Simulation summary

TASK predicts that Ge3Si5C6 (Cm) has an electronic density of states near the Fermi level (within about 0.4 eV) of 0.103 states/eV per atom.

rVV10 predicts that a neutral Mo vacancy (Vac(Mo)) (next to 3 S and 3 Se) in trigonal MoVS3Se (P3m1) (36-atom host supercell) has an electronic density of states near the Fermi level (within about 0.4 eV) of 0.436 states/eV per atom, a spin polarisation near the Fermi level of -18.06 %, a net spin magnetization integrated over the cell of 5.371 μB and a largest on-site spin moment of 0.818 μB.

rVV10 gives triclinic WSe6ICl6 (P-1) an electronic density of states near the Fermi level (within about 0.4 eV) of 0.558 states/eV per atom.

PBEsol predicts that Sn-site Ru (Ru(Sn)) in hexagonal Fe3Sn (P63/mmc) (1 of 6 replaced) (remark: doubtful) has an electronic density of states near the Fermi level (within about 0.4 eV) of 0.954 states/eV per atom, a spin polarisation near the Fermi level of -9.00 %, a net spin magnetization integrated over the cell of 35.56 μB and a largest on-site spin moment of 2.158 μB.

r2SCAN gives Te-site Bi (Bi(Te)) (site 1 of 2) in rhombohedral ScInTe2 (R3m) (1 of 14 replaced) an electronic density of states near the Fermi level (within about 0.4 eV) of 0.141 states/eV per atom.

r2SCAN gives Cr substituting for Ir in fcc Ir (Fm-3m) (1 in 27) an electronic density of states near the Fermi level (within about 0.4 eV) of 0.814 states/eV per atom.

r²SCAN+rVV10 predicts that a neutral Y vacancy (V(Y)) in cubic CaY6Se8 (Fm-3m) (60-atom host supercell) (remark: doubtful) has an electronic density of states near the Fermi level (within about 0.4 eV) of 0.311 states/eV per atom.

HSE06 gives orthorhombic TaW2SnS8 (Imm2) an electronic density of states near the Fermi level (within about 0.4 eV) of 0.162 states/eV per atom.

HSE12s predicts that orthorhombic V2IrRh5 (Amm2) has an electronic density of states near the Fermi level (within about 0.4 eV) of 0.467 states/eV per atom.

PBEsol predicts that Te-site Cl (Cl(Te)) in tetragonal MgPd7As2Te2 (I4/mmm) (1 of 4 replaced) has an electronic density of states near the Fermi level (within about 0.4 eV) of 0.436 states/eV per atom.

r2SCAN gives orthorhombic InGa4P2N2Sb (Imm2) an electronic density of states near the Fermi level (within about 0.4 eV) of 0.155 states/eV per atom.

LDA predicts that a neutral Ni vacancy (V(Ni)) (site 3 of 4) in rhombohedral Ca3Ni8In (R3m) (36-atom host supercell) has an electronic density of states near the Fermi level (within about 0.4 eV) of 0.902 states/eV per atom.

r2SCAN predicts that a neutral C-on-N antisite (site 2 of 5) in Nb6WC2N5 (P1) (28-atom cell) has an electronic density of states near the Fermi level (within about 0.4 eV) of 0.347 states/eV per atom.

HSEsol gives Sn-site Al (Al(Sn)) (site 2 of 4) in triclinic Sn4GeSi7 (P1) (1 of 12 replaced) an electronic density of states near the Fermi level (within about 0.4 eV) of 0.047 states/eV per atom.

PBEsol gives a neutral Hf vacancy in Hf2NbAg (P4/mmm) (32-atom cell) an electronic density of states near the Fermi level (within about 0.4 eV) of 1.010 states/eV per atom.

r2SCAN predicts that neutral antisite Co on the Mo sublattice (Co(Mo)) in rhombohedral MoCo5 (R-3c) (36-atom host supercell) has an electronic density of states near the Fermi level (within about 0.4 eV) of 0.956 states/eV per atom, a spin polarisation near the Fermi level of -47.86 %, a net spin magnetization integrated over the cell of 46.27 μB and a largest on-site spin moment of 1.905 μB.

HSE06 predicts that Au-site Rh (Rh(Au)) in α-TiAu (1 of 16 replaced) has an electronic density of states near the Fermi level (within about 0.4 eV) of 0.421 states/eV per atom.

HISS predicts that orthorhombic Nb9Pd25Ge2 (Immm) (intermediate defect pair) has an electronic density of states near the Fermi level (within about 0.4 eV) of 0.358 states/eV per atom.

PBEsol gives Sb-site As (As(Sb)) in filled skutterudite SrRu4Sb12 (1 of 24 replaced) an electronic density of states near the Fermi level (within about 0.4 eV) of 0.624 states/eV per atom.

LDA gives orthorhombic Nb4WCr3N4 (Amm2) an electronic density of states near the Fermi level (within about 0.4 eV) of 0.378 states/eV per atom.

vdW-DF2 predicts that neutral antisite Cu on the Sc sublattice (Cu(Sc)) in orthorhombic YSc2Cu (Cmcm) (32-atom host supercell) has an electronic density of states near the Fermi level (within about 0.4 eV) of 1.221 states/eV per atom.

HSE06 gives P-site C (C(P)) (8-fold site) in triclinic La2Cu2P3 (P-1) (1 of 12 replaced) an electronic density of states near the Fermi level (within about 0.4 eV) of 0.210 states/eV per atom.

r2SCAN predicts that Sb-site Te (Te(Sb)) in orthorhombic ordered Ga0.5Al0.5Sb (C222) (with 16.7% tellurium) has an electronic density of states near the Fermi level (within about 0.4 eV) of 0.339 states/eV per atom.

HSE06 predicts that a neutral Cr vacancy (V(Cr)) in hexagonal Ta4Cr3 (P6/mmm) (28-atom host supercell) has an electronic density of states near the Fermi level (within about 0.4 eV) of 0.640 states/eV per atom.

LDA gives CaCu9Cd2 (P4/mbm) an electronic density of states near the Fermi level (within about 0.4 eV) of 0.347 states/eV per atom.

PBEsol predicts that a neutral Ta vacancy (V(Ta)) in tetragonal ordered Ta0.5Nb0.5Ru3 (I4/mmm) (32-atom host supercell) has an electronic density of states near the Fermi level (within about 0.4 eV) of 1.160 states/eV per atom.

HSE06 gives a neutral O vacancy (V(O)) in cubic Sr2TiTaO6 (Fm-3m) (30-atom host supercell) an electronic density of states near the Fermi level (within about 0.4 eV) of 0.239 states/eV per atom.

r2SCAN predicts that monoclinic CoPdNi4 (C2/m) has an electronic density of states near the Fermi level (within about 0.4 eV) of 1.048 states/eV per atom, a spin polarisation near the Fermi level of -72.83 % and a largest on-site spin moment of 1.984 μB.

PBEsol gives a neutral Ag vacancy (site 3 of 5) in Ag5CuAl4 (Pm) (40-atom cell) an electronic density of states near the Fermi level (within about 0.4 eV) of 0.256 states/eV per atom.

PBEsol predicts that Nb-site Au (Au(Nb)) in C15 NbCr2 (Fd-3m) (1 of 8 replaced) has an electronic density of states near the Fermi level (within about 0.4 eV) of 1.008 states/eV per atom.

r2SCAN gives Te-site S (S(Te)) (next to 1 Ti and 2 Zr) in monoclinic ordered Zr0.5Ti0.5Te2 (P2/m) (1 of 16 replaced) an electronic density of states near the Fermi level (within about 0.4 eV) of 0.377 states/eV per atom.

r2SCAN gives a neutral Ga-on-Pt antisite (next to 4 Hf and 8 Pt) in HfPt6Ga (P4/mmm) (32-atom cell) an electronic density of states near the Fermi level (within about 0.4 eV) of 0.299 states/eV per atom.